Calculated properties

With DFT (LDA), we obtain for a neutral Te vacancy (site 6 of 8) in Sn2BiSb3Te8 (Cm) (42-atom cell, from the pure elements) (remark: doubtful: it includes the strain energy of another functional's geometry) an E_f of 1.69 eV.
With DFT-r2SCAN, we obtain for a neutral nickel-on-lanthanum antisite defect in La2NiO6Ti (R-3) (30-atom cell, from the pure elements) (remark: not the ground state) an E_f of 9.14 eV.